Crystal & Space group & Theory & Result \\
\hline
Y₅Co₂Au & I4/mcm, no. 140 & DFT (r2SCAN) & average Y Bader charge 1.36 e; average Co Bader charge -1.98 e; average Au Bader charge -2.85 e \\
YbOsB₂ & Pnma, no. 62 & DFT (r2SCAN) & elastic tensor component C11 366 GPa; elastic tensor component C12 89.8 GPa; elastic tensor component C13 137 GPa; elastic tensor component C22 421 GPa; elastic tensor component C23 152 GPa; elastic tensor component C33 374 GPa \\
BaCaAuSb & F4̄3m, no. 216 & r2SCAN+rVV10 shifted to the HSE06 gap & long-wavelength refractive index 4.36; electronic contribution to the dielectric constant 19.0; n(589 nm) 3.21; threshold energy for direct absorption of 1 per micrometer 1.27 eV; calculated blueshift of the absorption onset from the bandgap 0.47 eV; threshold energy for direct absorption of 10 per micrometer 1.27 eV \\
Sr₂PdGa₃ & P6̄m2, no. 187 & DFT (r2SCAN) & cell volume per atom 25.2 Å^3/atom \\
YbPuO₄ & R3̄m, no. 166 & DFT (r2SCAN) & effective valence band density of states (300 K) 7.9e+19 cm^-3; energy offset ΔE to the next same-spin valence band 0.00 eV; energy separation between the spin-up and spin-down valence-band maxima 1.07 eV \\
CaRhTeO6 & P-31c & hybrid DFT (HSE06) & calculated E_gap 1.69 eV \\
NaTlBaO3 & C2/c & DFT (r2SCAN) & Tl 6s electron count per atom (filled states) 0.9; VBM-referenced center of mass of the occupied Tl 6s partial DOS -5.07 eV; Tl 6p electron count per atom (filled states) 0.8; VBM-referenced center of mass of the occupied Tl 6p partial DOS -2.41 eV; Ba 5p electron count per atom (filled states) 5.9; VBM-referenced center of mass of the occupied Ba 5p partial DOS -11.18 eV \\
Cs₂U₂O₅F₂ & C2/m, no. 12 & r2SCAN+U shifted to the HSE06 gap & long-wavelength refractive index 1.79; electronic contribution to the dielectric constant 3.20; n(589 nm) 1.82; static electronic birefringence 0.067; birefringence at a wavelength of 589 nm 0.074; Abbe's number 32 \\
Zr2RhZn2In6 & P4/mmm & DFT (r2SCAN) & shear modulus G 50.2 GPa; E-modulus 129 GPa; Poisson's coefficient ν 0.28; calculated density 8.22 g/cc; incompressibility K 97.8 GPa; universal anisotropy index A^U 0.04 \\
CaBi₂IrO₈ & Cmmm, no. 65 & DFT (r2SCAN) & logarithmic volume derivative of the magnetic moment 3.97; incompressibility K 105 GPa \\
Pd₆Sb₂P & P6̄2m, no. 189 & DFT (r2SCAN) & elastic tensor component C11 191 GPa; elastic tensor component C12 143 GPa; elastic tensor component C13 122 GPa; elastic tensor component C33 136 GPa; elastic tensor component C44 6.4 GPa \\
LaMgIn & P-62m & DFT (r2SCAN) & plasma frequency 1.11 eV; root-mean-square Fermi velocity 3.22 ×10⁵ m/s; ρ_0 × λ 140 ×10⁻¹⁶ Ω m²; minimum plasma energy ħω_p 0.83 eV; ħω_p (max) 1.51 eV; ρ_0λ along the best axis 81.1 ×10⁻¹⁶ Ω m² \\